Computed values

crystal	space group	theory	result
palladium sulfite	#11	optB86b-vdW	D_calc 4.30 g cm⁻³; decomposition energy ΔE_d (compound minus competing phases) 44 meV per atom
In7GeIrO7	#160	r2SCAN meta-GGA	D_calc 7.49 g cm⁻³; decomposition energy ΔE_d (compound minus competing phases) 42 meV per atom; E_coh 4.37 eV atom⁻¹
HgK4Cs2S3	#160	r2SCAN+rVV10	D_calc 3.14 g cm⁻³; decomposition energy ΔE_d (compound minus competing phases) 91 meV per atom; E_coh 2.60 eV atom⁻¹
Sc2TcAu	Fm-3m	DFT-LDA	D_calc 9.56 g cm⁻³; D(E_F) 0.35 per eV per atom
Ge2TeSe	#14	r2SCAN+rVV10	D_calc 5.55 g cm⁻³; decomposition energy ΔE_d (compound minus competing phases) 9 meV per atom; E_coh 3.48 eV atom⁻¹
strontium hexafluoroplumbate	#148	r2SCAN meta-GGA	D_calc 6.27 g cm⁻³; decomposition energy ΔE_d (compound minus competing phases) 22 meV per atom; E_coh 4.15 eV atom⁻¹
In2ZrBr3Cl3	P1	r2SCAN+rVV10	D_calc 4.15 g cm⁻³; E_coh 3.65 eV atom⁻¹
ScLiS2	#141	r2SCAN meta-GGA	D_calc 2.71 g cm⁻³; decomposition energy ΔE_d (compound minus competing phases) 26 meV per atom; E_coh 4.88 eV atom⁻¹